Simulation summary

[PET-OMat-S (machine-learned potential)] orthorhombic ordered In0.2Ga0.8Sb [Imm2, #44]: formation energy = -0.13 eV per atom
[BEEF-vdW] orthorhombic Ga5N3Se3 [Pmm2, #25]: formation energy = -0.32 eV per atom
[SCAN] rhombohedral platinum selenide (PtSe) [R-3m, #166] (remark: doubtful: it includes the strain energy of another functional's geometry): formation energy = -0.41 eV per atom
[optPBE-vdW] tetragonal Rb2MgCl2Br2 [I4/mmm, #139]: formation energy = -2.11 eV per atom
[DFT (LDA)] CoPt3Al2 [P4mm] (remark: doubtful: it includes the strain energy of another functional's geometry): formation energy = -0.64 eV per atom
[SevenNet-0 (machine-learned potential)] hexagonal U-Pd-Al compound UPdAl [P-62m, #189]: formation energy = -0.41 eV per atom
[MACE-MPA-0 (machine-learned potential)] rhombohedral barium scandium indium oxide (BaScIn2O6) [R-3, #148]: formation energy = -2.17 eV per atom
[DFT (PBEsol)] monoclinic In3Ga4Sb6As [Cm, #8]: formation energy = -0.10 eV per atom
[DFT (PBEsol)] A15 Zr3Au [Pm-3n, #223]: formation energy = -0.40 eV per atom
[hybrid DFT (HSE06)] tetragonal cesium sodium lanthanum fluoride (Cs2NaLaF6) [I4/m, #87] (remark: doubtful: it includes the strain energy of another functional's geometry): formation energy = -3.42 eV per atom
[vdW-DF-cx] trigonal ordered HfS1.2Te0.8 [P3m1, #156] (remark: doubtful: it includes the strain energy of another functional's geometry): formation energy = -1.41 eV per atom
[revTPSS] trigonal molybdenum platinum sulfide (Mo2PtS6) [P-3m1, #164] (remark: doubtful: it includes the strain energy of another functional's geometry): formation energy = -0.44 eV per atom
[r2SCAN+D3(BJ)] triclinic C10H8FNO2S [P-1, #2]: formation energy = -0.20 eV per atom
[hybrid DFT (HSE06)] rhombohedral scandium titanium phosphide (ScTiP2) [R-3m, #166] (remark: doubtful: it includes the strain energy of another functional's geometry): formation energy = -1.43 eV per atom
[MACE-MPA-0 (machine-learned potential)] cubic lead zirconium selenide (PbZrSe3) [Pm-3m, #221]: formation energy = -0.70 eV per atom
[SevenNet-0 (machine-learned potential)] tetragonal barium titanium tin oxide (BaTi2SnO6) [P4/mmm, #123]: formation energy = -2.68 eV per atom
[DFT (PBEsol)] Ga3BiTe2 [I4/mmm]: formation energy = -0.14 eV per atom
[DFT (PBEsol)] tetragonal tantalum nickel antimonide (TaNi6Sb) [P4/mmm, #123]: formation energy = -0.27 eV per atom
[DFT (r2SCAN)] monoclinic ytterbium silver mercury germanide (Yb3Ag2HgGe3) [Cm, #8]: formation energy = -0.58 eV per atom
[SCAN+rVV10] SnMoS4 [Cm] (remark: doubtful: it includes the strain energy of another functional's geometry): formation energy = -0.41 eV per atom
[SevenNet-0 (machine-learned potential)] trigonal Pt-Ag-Cu-In compound Pt2AgCu2In [P3m1, #156]: formation energy = -0.10 eV per atom
[DFT (r2SCAN)] orthorhombic tantalum niobium oxide (TaNbO5) [Immm, #71]: formation energy = -3.01 eV per atom
[optB86b-vdW] VWS3Se [P3m1] (remark: doubtful: it includes the strain energy of another functional's geometry): formation energy = -0.91 eV per atom
[SCAN+rVV10] orthorhombic Nb-V-Fe compound Nb3V3Fe2 [Fmmm, #69], 50% unlike-species pairs, Fmmm ordering (remark: doubtful: it includes the strain energy of another functional's geometry): formation energy = 0.05 eV per atom
[DFT (PBEsol)] cubic Nb-Cr compound Nb3Cr5 [Im-3m, #229]: formation energy = 0.10 eV per atom
[hybrid DFT (HSE06)] trigonal lanthanum bismuth copper oxide (LaBiCu2O4) [P-3m1, #164]: formation energy = -1.66 eV per atom
[DFT (r2SCAN)] trigonal strontium ruthenium selenide (SrRu2Se6) [P-31m, #162]: formation energy = -0.57 eV per atom
[rev-vdW-DF2] Ga3B3N4P2 [P3m1]: formation energy = -0.30 eV per atom
[WC] rhombohedral ordered Mg0.5Hg0.5Se [R3m, #160] (remark: doubtful: it includes the strain energy of another functional's geometry): formation energy = -0.72 eV per atom
[rev-vdW-DF2] PtNb2S6 [C2/m]: formation energy = -0.89 eV per atom
[PET-MAD-S 1.6 (machine-learned potential)] monoclinic tantalum hafnium carbide (TaHfC2) [C2/m, #12]: formation energy = -0.95 eV per atom
[r2SCAN-L] orthorhombic strontium copper oxide (SrCu3O4) [Cmmm, #65] (remark: doubtful: it includes the strain energy of another functional's geometry): formation energy = -1.30 eV per atom